Computed values

AsO5V (P4/n) by GGA-PBE -> magnetic moment per atom 0.00 μB/atom
RhRu2 (P63/mmc) by r²SCAN -> magnetic moment per atom 0.00 μB/atom
BaHgSb2Zn (Pnma) by r²SCAN -> magnetic moment per atom 0.00 μB/atom
FeMnNa4O6 (C2) by r²SCAN+U -> magnetic moment per atom 0.00 μB/atom
Cl2FTi (P42/mmc) by r²SCAN+U+rVV10 (remark: the magnetic order is undecided) -> magnetic moment per atom 0.25 μB/atom
MgMoO6Se (P21) by r²SCAN+U -> magnetic moment per atom 0.00 μB/atom
ZnFe3O2(PO4)2 (P21/c) by r²SCAN+U -> magnetic moment per atom 0.00 μB/atom
AuGdS2 (C2/m) by r²SCAN -> magnetic moment per atom 0.00 μB/atom
ClI5Pb3 (P2/m) by GGA-PBE -> magnetic moment per atom 0.00 μB/atom
Al2Cd3Te8Zn2 (F222) by r²SCAN -> magnetic moment per atom 0.00 μB/atom
AgCd2InS4 (Cm) by HSEsol -> magnetic moment per atom 0.00 μB/atom
K2(SO3F)(HSO4)·2H2O (Pc) by r²SCAN+rVV10 -> magnetic moment per atom 0.00 μB/atom